Calculated properties

| Compound | Symmetry | Case | Theory | avg. transverse strain ε<sub>T</sub> [%] |
|---|---|---|---|---|
| SnZnRb<sub>2</sub>Te<sub>4</sub> | No. 121 | under uniaxial strain of -0.5% in the [001] direction | HSE | 0.079 |